Crystal, Symmetry, System, Functional, Result
Ni0.125Mg0.875TiO3, #148, disordered solid solution, r²SCAN+U, total spin moment per atom 0.00 Bohr magnetons per atom
Au12 Mg6 Pt1, #148, -, DFT (r2SCAN), EFG V_zz (Pt) -15.9 ×10²¹ V/m²; EFG asymmetry (Pt) 0.00